Simulation summary

Within HSE06 ΔSCF on r2SCAN+rVV10 geometries, an N atom (bonded to 2 C and Si, and to Si of the surface) of intact adsorbed SiH(NMe2)3 on dried a-SiO2 slab with a free OH coverage of 1.4 nm⁻² and strained Si exposed at the surface (coverage 0.69 per nm²) (remark: not checked against measurements; one small patch, and a learned potential made the glass; the surface is metastable, as it has a lower form; at best metastable, as a reacted form is lower) is found to have a N 1s CLS (ref.: N bonded to 2 C and Si in SiH(NMe2)3 gas) of 2.51 eV.
Within HSE06 ΔSCF, an N atom (bonded to 1 Al at 1.89 Å and 3 Ga at 1.93 to 1.98 Å; 3.2 Å from the defect's centre; 1.0 Å into the Al0.25Ga0.75N from the interface at the Ga face (0001) of GaN) at an N vacancy (charge -1; 1.0 Å into the Al0.25Ga0.75N from the interface at the Ga face (0001) of GaN) in a stack of pseudomorphic Al0.25Ga0.75N/GaN(0001) (remark: atoms' shifts narrowly missed their lab check; one small model of the interface; the alloy is an ordered stand-in; includes this model's interface dipole) is found to have a N 1s core-level shift relative to the mean binding energy inside defect-free GaN of -0.65 eV.
An N atom (in C8H26HfN4; bonded to 2 C and Hf; one of 2 alike) of reacted Hf(NMe2)4 (turned into C8H26HfN4 (with H2 from the slab, on O)) on (010) β-Ga2O3 hydroxylated to 5.8 bridging and 5.8 terminal OH/nm² (coverage 0.73 per nm²) was studied in HSE06 ΔSCF on r2SCAN+rVV10 geometries (remark: not checked against measurements; other products may be lower), where its N 1s binding energy minus that of N bonded to 2 C and one Hf in Hf(NMe2)4 gas equals -0.08 eV.
Within HSE06 ΔSCF on r2SCAN+rVV10 geometries, an N atom (bonded to 2 C and Ti; one of 2 alike) of intact adsorbed Ti(NMe2)4 on bare, unpassivated (-111) surface of the monoclinic polymorph of ZrO2 (coverage 0.75 per nm²) (remark: not checked against measurements) is found to have a ΔBE(N 1s) vs. N bonded to 2 C and Ti in Ti(NMe2)4(g) of -0.43 eV.
Within HSE06 ΔSCF on r2SCAN+rVV10 geometries, an N atom (in C8H24N4Ta; bonded to 2 C and Ta, and to Hf of the surface) of the adsorbed product of the step O-H* + Ta(NMe2)5 → O-Ta(NMe2)4* + HNMe2 on hydroxyl-covered monoclinic HfO2(-111) with OH densities of 2.3 nm⁻² (terminal) and 2.3 nm⁻² (bridging) (coverage 0.76 per nm²) (remark: not checked against measurements; the product may have lower forms) is found to have a core-level N 1s binding-energy shift relative to N bonded to 2 C and Ta in gaseous Ta(NMe2)5, a mean over 5 such atoms of -0.05 eV.
Within HSE06 ΔSCF on r2SCAN+rVV10 geometries, an N atom (bonded to H and 2 C, and to Al of the surface) of intact adsorbed HNMe2 on bare amorphous Al2O3 substrate (coverage 0.90 per nm²) (remark: not checked against measurements; one small patch, and a learned potential made the glass) is found to have a shift in N 1s binding energy relative to N bonded to H and 2 C in HNMe2 gas of 2.01 eV.